Calculated properties

[rVV10] Pt2CoFe3 (C2/m): density of states within about 0.2 eV of the Fermi energy = 1.010 states/eV per atom, degree of spin polarisation around EF = -28.38 %, largest single-site spin moment (m_max) = 2.679 μB
[r2SCAN] SnRh10Ge5 (Pm), biaxial ε∥ = -3%, (001) plane: density of states within about 0.4 eV of the Fermi energy = 0.509 states/eV per atom, energy difference ΔE with respect to the unstrained lattice = 21.24 meV per atom, mean in-plane stress σ∥ (positive = tensile) = -7.767 GPa
[r2SCAN] Co2Ti2SiGe (P21/m), 8 GPa: a-axis length = 6.051 Å, unit cell dimension b = 3.677 Å, c lattice constant = 6.830 Å, volumetric mass density = 6.870 g/cm3, nearest-neighbor distance averaged over all atoms = 2.370 Å, avg. NN distance at the Co site (12 neighbors) = 2.595 Å
[PET-MAD-S 1.6 (machine-learned potential)] AlIn2YSb4 (I4/mmm): bulk modulus B = 60 GPa